triclinic Cr3NiY4O12 (P-1) / r²SCAN+U / mean Bader charge (Y): 2.24 e / mean Bader charge (Ni): 1.32 e / mean Bader charge (Cr): 1.91 e / mean Bader charge (O): -1.34 e